Simulation summary

formula  space group  theory  relative permittivity εr (electronic contribution, averaged over directions)  long-wavelength index of refraction (isotropic average)
SnZrSi₂O₇  C2  AM05  4.154  2.038